DFT results

| compound | space group | system | theory | result |
|---|---|---|---|---|
| ordered NaAgSe0.5Te0.25S0.25 | I4mm | uniaxial strain ε = +1.6% along [100] | LDA | E(ε) − E(0) 0.559 meV atom⁻¹; uniaxial stress (tension positive) 0.612 GPa |
| ordered Ba0.5Sr0.5TiO3 | P4/mmm | +1.5% (100) biaxial strain | PBEsol | E(ε) − E(0) 5.789 meV atom⁻¹; average in-plane normal stress (+ tensile, − compressive) 5.055 GPa |
| GaInO6Zn3 | R3m | uniaxial strain ε = +1% along [0001] | PBE | E(ε) − E(0) 0.585 meV atom⁻¹; uniaxial stress (tension positive) 1.709 GPa |
| ZnIn2S4 | - | sheet, +1.5% uniaxial strain along a shortest lattice vector | LDA | E(ε) − E(0) 0.721 meV atom⁻¹; uniaxial membrane stress (negative in compression) 1.232 N/m |
| cerussite (lead(II) carbonate) | Pnma | +1% (001) biaxial strain | MACE-MPA-0 (machine-learned potential) | E(ε) − E(0) 0.531 meV atom⁻¹; average in-plane normal stress (+ tensile, − compressive) 0.566 GPa |
| ordered K0.5Na0.5ZnF3 | Fm-3m | +3% strain along [001], no Poisson relaxation | SevenNet-l3i5 (machine-learned potential) | E(ε) − E(0) 4.441 meV atom⁻¹; uniaxial stress (tension positive) 3.285 GPa |
| As3GaIn2 | I-4m2 | +2.4% (001) biaxial strain | PBE+D3(BJ) | E(ε) − E(0) 6.797 meV atom⁻¹; average in-plane normal stress (+ tensile, − compressive) 1.743 GPa |
| Na2TaNbO6 | R3 | -1% biaxial strain in the (0001) plane | CHGNet 0.3.0 (machine-learned potential) | E(ε) − E(0) 1.418 meV atom⁻¹; average in-plane normal stress (+ tensile, − compressive) -1.867 GPa |
| ε-Ag3Sn | - | +2.25% strain along [100], no Poisson relaxation | PET-OMat-S (machine-learned potential) | E(ε) − E(0) 2.819 meV atom⁻¹; uniaxial stress (tension positive) 1.968 GPa |
| ordered Cd0.5Zn0.5Se | P3m1 | uniaxial strain ε = -2% along [1-100] | PBEsol | E(ε) − E(0) 1.797 meV atom⁻¹; uniaxial stress (tension positive) -1.056 GPa |
| MgZn3O4 | P3m1 | -1% biaxial strain in the (0001) plane | rigid-ion Morse (force field) | E(ε) − E(0) 1.330 meV atom⁻¹; average in-plane normal stress (+ tensile, − compressive) -1.846 GPa |
| Pb2ZrTiO6 | Pmm2 | +1.5% biaxial strain in the (010) plane, other dimensions held | PBE | E(ε) − E(0) 3.076 meV atom⁻¹; average in-plane normal stress (+ tensile, − compressive) 2.484 GPa |
| tin(II) oxide | - | 2D slab, uniaxially strained by +4.8% along a shortest lattice vector, transverse dimensions unchanged | PBE | E(ε) − E(0) 8.421 meV atom⁻¹; uniaxial membrane stress (negative in compression) 1.542 N/m |
| ordered W0.75Mo0.25S0.5Se1.5 | P3m1 | -3% strain along [1-100], no Poisson relaxation | PET-OMAD-S+D3(BJ) (machine-learned potential) | E(ε) − E(0) 12.02 meV atom⁻¹; uniaxial stress (tension positive) -7.259 GPa |
| sillimanite (Al2O5Si) | - | +2% strain along [001], no Poisson relaxation | PET-MAD-S 1.6 (machine-learned potential) | E(ε) − E(0) 3.745 meV atom⁻¹; uniaxial stress (tension positive) 5.724 GPa |
| HfO6Si2 | C222 | sheared by +1.5% between the [001] and [100] axes | PET-OMat-S (machine-learned potential) | E(ε) − E(0) -0.019 meV atom⁻¹; τ_shear 0.110 GPa |
| ordered HgSe0.2Te0.8 | Cm | +1% (001) biaxial strain | PET-OMat-S+D3(BJ) (machine-learned potential) | E(ε) − E(0) 1.007 meV atom⁻¹; average in-plane normal stress (+ tensile, − compressive) 0.465 GPa |
| Al2HfO6Sr | Imm2 | -0.8% (001) biaxial strain | MACE-MPA-0 (machine-learned potential) | E(ε) − E(0) 1.345 meV atom⁻¹; average in-plane normal stress (+ tensile, − compressive) -2.579 GPa |
| alpha-cristobalite SiO2 | P41212 | -1% biaxial strain in the (100) plane | PBEsol | E(ε) − E(0) 0.726 meV atom⁻¹; average in-plane normal stress (+ tensile, − compressive) -0.383 GPa |
| La3O8Re | Cmcm | sheared by +3.38% between the [010] and [100] axes | PBEsol | E(ε) − E(0) 3.599 meV atom⁻¹; τ_shear 2.470 GPa |
| MoSi8Ti2V | C222 | sheared by +2.25% between the [100] and [001] axes | PET-MAD-S 1.6 (machine-learned potential) | E(ε) − E(0) 2.661 meV atom⁻¹; τ_shear 2.957 GPa |
| cubic indium monoarsenide | F-43m | uniaxial strain ε = +1% along [111] | PET-MAD-S 1.6+D3(BJ) (machine-learned potential) | E(ε) − E(0) 0.744 meV atom⁻¹; uniaxial stress (tension positive) 0.840 GPa |
| TaNbO5 | P2/m | +2.4% biaxial strain in the (001) plane, other dimensions held | PET-MAD-S 1.6 (machine-learned potential) | E(ε) − E(0) 3.116 meV atom⁻¹; average in-plane normal stress (+ tensile, − compressive) 1.241 GPa |
| B20 NiSi | P213 | -3% uniaxial strain along [111] | PBE | E(ε) − E(0) 6.225 meV atom⁻¹; uniaxial stress (tension positive) -5.362 GPa |